Calculated properties

triclinic Sr₁₃Mn₈O₃₀ (space group P1̄, triclinic) by HSE06 → sizes of the largest moments within atomic spheres (Mn) 2.53 μB, sizes of the largest moments within atomic spheres (O) 0.52 μB